Simulation summary

Compound & Space group & System & Functional & Remark & Result \\
\hline
TaPt$_2$S$_3$Se$_3$ & Cm, no. 8 & - & HSE06+D3(BJ) & doubtful: it includes the strain energy of another functional's geometry & ΔE$_f$ -0.58 eV/atom \\
TiWNiAl$_5$ & P2, no. 3 & - & PET-OMat-S (machine-learned potential) & - & ΔE$_f$ -0.27 eV/atom \\
Sc$_2$ZrTiCo$_4$ & P4/mmm, no. 123 & (100) biaxial strain, ε = +1.2% & r2SCAN+rVV10 & doubtful & net magnetization 0.28 μB/atom \\
CsHfI$_3$ & P6$_3$/mmc, no. 194 & - & PBEsol & - & density ρ 6.152 g cm⁻³; nearest-neighbor distance averaged over all atoms 3.109 Å; lattice parameter along the a axis 8.467 Å; cell length c 6.017 Å; mean bond length between the Hf site and its 8 nearest neighbours 2.947 Å \\